DFT results

cubic Zn2V3N in P4_132, #213 was studied in r2SCAN, where its compression modulus equals 210 GPa. Within r2SCAN, α-Zr5Si4 is found to have a compression modulus of 140 GPa. Within r2SCAN, tetragonal CdCu2O4 in I4_1/a, #88 is found to have an average volume per atom of 10.7 Å3/atom. clinopyroxene ZnSiO3 in C2/c was studied in r2SCAN, where its total magnetic moment per atom equals 0.00 μB/atom. Within r2SCAN+rVV10, the (211) surface of HfZn in Pm-3m is found to have a γ_surf of 2.30 J m⁻². Within r2SCAN, FeB-type CuLa is found to have a total magnetic moment per atom of 0.00 μB/atom. Within Boltzmann equation in r2SCAN, matlockite-type barium fluorobromide is found to have a proportion of κ_L due to wave-like phonon tunnelling at 300 K (Boltzmann equation, r2SCAN) of 5.05 %, a highest-to-lowest directional ratio of lattice thermal conductivity κ_l at 300 K obtained by solving the BTE with r2SCAN force constants of 1.54, a 300 K lattice thermal conductivity (LTC) in the lowest-κ direction from r2SCAN Boltzmann transport calculations of 1.73 W/mK, a mean fractional phonon linewidth at T = 300 K from r²SCAN Boltzmann transport calculations of 2.51 % and an orientationally averaged κ_lat at 300 K from r2SCAN of 2.34 W/mK. orthorhombic Al4NiSr in Cmcm, #63 was studied in r2SCAN, where its theoretical density equals 3.78 g/cm^3, its formation energy with respect to competing phases equals 76 meV per atom, its cohesive energy equals 3.83 eV atom⁻¹ and its density of states at the Fermi level equals 0.31 per eV per atom. rhombohedral AlCdSbSe in R3m, #160 was studied in perturbation theory (r2SCAN), where its ε_inf specified in the AMSET settings equals 8.2. In the lab, TaSi2 (P6422) shows a formation enthalpy of -116.8 kJ/mol. hexagonal tantalum disilicide was studied in r2SCAN, where its formation energy from the elements equals -0.46 eV atom⁻¹. Within r2SCAN+rVV10, TlSn2Te3 in P-3m1 is found to have a spin polarization of the current (negative for minority spin) of 0.00 %, a root-mean-square band velocity at E_F of 5.26 10⁵ m/s, a lowest intraband plasma frequency over all polarization directions of 3.20 eV, a ρλ product of 25.5 10⁻¹⁶ Ω m², a best-axis ρλ product of 23.5 10⁻¹⁶ Ω m² and a (ρλ)_max (worst axis) of 26.6 10⁻¹⁶ Ω m². Within r2SCAN, hexagonal Bi3Gd5 in P6_3/mcm, #193 is found to have a shear elastic modulus of 28 GPa and a tensile modulus of 72 GPa. Within r2SCAN, ScFeAl in Cmcm is found to have a formation energy from the elements of -0.37 eV atom⁻¹. Within r2SCAN, Zr2Pd3Cd in P4mm is found to have a theoretical density of 9.42 g/cm^3, a formation energy with respect to competing phases of 4 meV per atom, a cohesive energy of 4.79 eV atom⁻¹ and a density of states at the Fermi level of 0.48 per eV per atom. The (33-1) surface of Mg3SeS2 in Cc was studied in r2SCAN+rVV10, where its γ_surf equals 0.72 J m⁻². monoclinic Ag2K3 in C2/c, #15 was studied in revTPSS, where its calculated band gap equals 0.00 eV. rhombohedral Al2SrAs2O7 in R32, #155 was studied in r2SCAN, where its total magnetic moment per atom equals 0.00 μB/atom. Within r2SCAN, the (110) surface of BeCdSn2As4 in I-4 is found to have a γ_surf of 0.66 J m⁻². Within r2SCAN+U, monoclinic MoAlO3 in P2_1/m, #11 (remark: without scattering by spins) is found to have an a-axis lattice thermal conductivity κ_lat at 300 K (r2SCAN+U, phonon BTE) of 26.53 W/mK, a κ_lat,b (300 K, BTE, r²SCAN+U) of 44.33 W/mK, a κ_L along c at 300 K (r2SCAN+U, phonon BTE) of 16.71 W/mK, a r2SCAN+U Boltzmann-transport lattice thermal conductivity κ_l along the highest-κ direction at 300 K of 44.33 W/mK and a r2SCAN+U BTE mean phonon thermal conductivity at 300 K neglecting phonon-isotope scattering of 30.72 W/mK. Within vdW-DF-cx, tetragonal barium triselenide in P-42_1m, #113 is found to have a formation energy from the elements of -1.13 eV atom⁻¹. Within HSE06, Ga2Si2O7 in P21/c is found to have a formation energy from the elements of -2.45 eV atom⁻¹. cubic Cu3CaO4 in Pm-3n, #223 (double counting: following, kelvin: 600) was studied in r2SCAN+DMFT at 600 K, paramagnetic, where its largest long-lived local moment along one axis in paramagnetic DMFT equals 0.80 Bohr magnetons and its maximum root-mean-square z component of the instantaneous local moment in DMFT equals 0.92 Bohr magnetons. Within r2SCAN with the gap of HSE06, with independent particles, monoclinic BiGd3O3 in C2/m, #12 (gap: HSE06) is found to have a thickness for OD 3 at 193 nm of 77 nm, a Re(ñ) of the film at 193 nm of 1.83 and a film extinction coefficient at 193 nm of 1.38. Within r2SCAN's bands fitted to HSE06's (with spin-orbit coupling), Tl3TaSe4 in I-43m is found to have a HSE06 band gap of the underlying bands, including spin–orbit coupling of 2.35 eV. Within r2SCAN's bands fitted to HSE06's (with spin-orbit coupling), β-KSiH3 in Pnma is found to have a HSE06 band gap of the underlying bands, including spin–orbit coupling of 3.30 eV. The (001) surface of YRu2Si2 in I4/mmm was studied in r2SCAN, where its γ_surf equals 1.63 J m⁻². Within HSE06, orthorhombic CuCsO in Cmcm, #63 is found to have a HSE06 birefringence at 193 nm of 0.310 and a HSE06 refractive index at 193 nm of 1.58. Within HSE06, tetragonal Ga2Mg2SrN4 in P4/m, #83 (temperature: 300) is found to have a component of the lattice thermal conductivity tensor along c at 300 K (DFT-HSE06, BTE) of 12.86 W/mK and a HSE06 gain in phonon thermal conductivity at 300 K on removing isotope scattering of 2.04 %. ScZrN2 in R-3m was studied in linear response in r2SCAN, where its electron-phonon coupling strength equals 0.54. Within r2SCAN, the (2-1-13) surface plane of rhombohedral Co3MnSi4 in R3, #146 is found to have a γ_surf of 2.07 J m⁻². Hf6CoBi2 in P-62m was studied in r2SCAN, where its theoretical density equals 13.45 g/cm^3, its formation energy with respect to competing phases equals -19 meV per atom, its cohesive energy equals 5.54 eV atom⁻¹ and its density of states at the Fermi level equals 0.55 per eV per atom. Within HSE06, orthorhombic AgCaPO4 in Cmcm, #63 is found to have a calculated band gap of 3.79 eV.